Calculated properties

Within DFT-PBEsol, ordered CuIn0.5Ga0.5S2 (space group #82) is found to have a V/N of 21.8 Å³ per atom.

Ba2PbF6 (space group #71) (ε_biax = +1.6% in the (010) plane, all other strains zero) was studied in DD-RSH-CAM, where its calculated lowest direct band-gap energy E_dir equals 9.367 eV.

Nb3Co2In3 (space group #189) was studied in PBEsol+SOC, where its N(E) within ~0.2 eV of E_F equals 0.516 states/eV per atom, its maximum local spin moment equals 0.853 μB and its max. abs. orbital moment on a single atom equals 0.046 μB.

ordered MgHf0.5Zr0.5Cu2 (space group #123) was studied in DFT (LDA), where its V/N equals 15.1 Å³ per atom.

Ga2AlP3 (space group #119) (pressure: 6 GPa) was studied in DFT-r2SCAN, where its V/N equals 19.1 Å³ per atom.

MnFe2Al3 (space group #65) was studied in DFT-r2SCAN, where its N(E) within ~0.4 eV of E_F equals 0.422 states/eV per atom and its maximum local spin moment equals 3.158 μB.

La2Ni8PtSi (space group #71) was studied in SevenNet-0 (machine-learned potential), where its ΔH_f equals -0.51 eV atom⁻¹.

ordered EuHf0.5Zr0.5P2 (space group #10) was studied in DFT-PBEsol (remark: not the ground state), where its longitudinal wave velocity of the polycrystalline aggregate equals 5.058 km s⁻¹, its isotropic aggregate V_S equals 3.010 km s⁻¹ and its Θ_D (elastic) equals 363.1 K.